{"compound": "Na2SnCl5F", "space_group": "Cm", "method": "DFT-PBEsol", "remark": "doubtful", "hole mass (harmonic mean over directions) [m_e]": 3.986}
{"compound": "PdBaO3", "space_group": "C2/m, monoclinic", "method": "LMBJ", "remark": "doubtful", "hole mass (harmonic mean over directions) [m_e]": 3.107}
{"compound": "PtTeO3", "space_group": "P2_1/m, monoclinic", "method": "mTASK", "hole mass (harmonic mean over directions) [m_e]": 1.872}
{"compound": "SnKH", "space_group": "Ama2, orthorhombic", "method": "DFT-PBEsol", "hole mass (harmonic mean over directions) [m_e]": 0.421, "shear modulus (Hill average) [GPa]": 9.24, "Young's modulus (Hill average) [GPa]": 23.24, "Poisson's ratio (Hill average)": 0.257, "longitudinal speed of sound in a polycrystal [km/s]": 2.927}
{"compound": "Sn4S2TeSe", "space_group": "Pm", "method": "r2SCAN+rVV10", "hole mass (harmonic mean over directions) [m_e]": 0.323, "highest zone-centre vibration of the computed cell [cm⁻¹]": 264.7, "energy of mixing from Sn2STe and Sn2SSe in the Pmn21 structure [meV/atom]": 5.810}
{"compound": "Ag3CuCs4Po4", "space_group": "I-42m, tetragonal", "method": "r2SCAN+D3(BJ)-ATM", "remark": "doubtful", "hole mass (harmonic mean over directions) [m_e]": 0.495}
{"compound": "Mg2Cd4STe5", "space_group": "P3m1, trigonal", "method": "DFT-r2SCAN", "hole mass (harmonic mean over directions) [m_e]": 0.322}
{"compound": "PbIn2Br6", "space_group": "R3, rhombohedral", "method": "r2SCAN+rVV10", "hole mass (harmonic mean over directions) [m_e]": 2.472}
{"compound": "SnIn2SrO6", "space_group": "R3, rhombohedral", "method": "DFT-r2SCAN", "remark": "doubtful", "hole mass (harmonic mean over directions) [m_e]": 3.525}
{"compound": "B2NP", "space_group": "P-4m2, tetragonal", "method": "mBEEF", "hole mass (harmonic mean over directions) [m_e]": 0.318}
{"compound": "MoCa3O6", "space_group": "R3, rhombohedral", "method": "DFT-PBEsol", "remark": "doubtful", "hole mass (harmonic mean over directions) [m_e]": 4.526}
{"compound": "Sr2P2O7", "space_group": "C2/m, monoclinic", "method": "r2SCAN+D4", "remark": "doubtful", "hole mass (harmonic mean over directions) [m_e]": 2.723}
{"compound": "AuAgLa2Ba2Se2Te4", "space_group": "Amm2, orthorhombic", "method": "DFT-PBEsol", "hole mass (harmonic mean over directions) [m_e]": 0.317, "shear modulus (Hill average) [GPa]": 24.21, "Young's modulus (Hill average) [GPa]": 61.21, "Poisson's ratio (Hill average)": 0.264, "longitudinal speed of sound in a polycrystal [km/s]": 3.305}
{"compound": "CaZnO2", "space_group": "R-3m", "method": "r2SCAN+D4", "hole mass (harmonic mean over directions) [m_e]": 1.314}
{"compound": "Ca4Zn3HgAs4", "space_group": "P1", "method": "DFT-r2SCAN", "hole mass (harmonic mean over directions) [m_e]": 0.584, "highest zone-centre vibration of the computed cell [cm⁻¹]": 223.2, "energy of mixing from CaZnAs and CaHgAs in the C2/m structure [meV/atom]": -8.381}
{"compound": "Ag2NaInI4", "space_group": "P2/m", "method": "DFT-PBEsol", "remark": "doubtful", "hole mass (harmonic mean over directions) [m_e]": 0.338}